formula  system  method  remark  zero-point energy of the transition state minus that of the reactant state, with hydrogen [eV]  zero-point correction to the forward migration or reaction barrier for ²H [eV]  zero-point shift of the backward barrier, protium [eV]  zero-point correction to the reverse barrier with deuterium [eV]  reaction ZPE change, products minus reactants, with ¹H [eV]  zero-point vibrational energy (ZPVE) correction to the energy of reaction, deuterium case [eV]
threefold-coordinated Si atom with one dangling bond and three O neighbours, near the interface between SiO₂ and Si₀.₅Ge₀.₅(001) strained to the Si lattice  3.6 Å into the amorphous SiO2 from interface 2, total charge +1, reaction: Si-H + H on an anion → bare Si + H2  r²SCAN  one path at one site in one model; only H's modes are counted; the same calculation in HSE06 missed its lab check  -0.150  -0.106  0.009  0.006  -0.159  -0.112
an O vacancy near the interface of amorphous Al2O3 on bixbyite In2O3(001)  0.0 Å into the amorphous Al2O3 from interface 2, total charge 0, reaction: the O vacancy + H2 → 2 H on its cations  r²SCAN  one path at one site in one model; only H's modes are counted; not checked against measurements  -0.132  -0.093  -0.076  -0.054  -0.056  -0.040
a Si dangling bond (backed by three O) near the interface of SiO2 on Si(001) (model 2)  2.6 Å into the amorphous SiO2 from interface 1, total charge 0, reaction: Si-H + H′2 → Si-H′ + HH′  r²SCAN  one path at one site in one model; only H's modes are counted; the same calculation in HSE06 missed its lab check  0.066  0.047  0.042  0.029  0.025  0.017
O vacancy in the vicinity of the a-In₃GaZn₂O₈/a-HfO₂ interface  5.1 Å into the amorphous HfO2 from interface 1, total charge +2, reaction: H in the O vacancy + H on a nearby anion → the vacancy + H2  r²SCAN  one path at one site in one model; the reactants have a lower arrangement; only H's modes are counted; not checked against measurements  -0.128  -0.091  -0.073  -0.051  -0.056  -0.039